1. tetragonal TlAlP₂ (I4̄2d, #122): DFT-r2SCAN formation energy -0.29 eV per atom
2. Ni2Be2Si (P3m1): DFT-r2SCAN formation energy -0.38 eV per atom
3. zinc blende cobalt(II) selenide: DFT-r2SCAN formation energy -0.30 eV per atom; vs measured: CoSe (P63/mmc): formation enthalpy = -14.6 kcal/mol (298 K)
4. Cu2Bi4Te (C2/m): r2SCAN+rVV10 formation energy 0.01 eV per atom
5. monoclinic HgSi₂O₅ (P2₁/c, #14): DFT-r2SCAN formation energy -2.33 eV per atom
6. rhombohedral Dy₂Ir₃Al (R3̄m, #166): DFT-r2SCAN formation energy -1.02 eV per atom
7. tetragonal CuAuAl₂Te₄ (I4̄2m, #121): DFT-r2SCAN formation energy -0.37 eV per atom
8. tetragonal VH₂ (vanadium dihydride) (I4/mmm, #139): DFT-r2SCAN formation energy -0.28 eV per atom
9. rhombohedral PbGeTe₂ (R3m, #160): r2SCAN+rVV10 formation energy -0.23 eV per atom
10. Cu2AuTaTe4 (P-42m): DFT-r2SCAN formation energy -0.31 eV per atom
11. tetragonal Sc₅Sb₄Se (I4/m, #87): DFT-r2SCAN formation energy -1.26 eV per atom
12. trigonal Ti₁₀Ta₅C₁₂ (P31m, #157): DFT-r2SCAN formation energy -0.91 eV per atom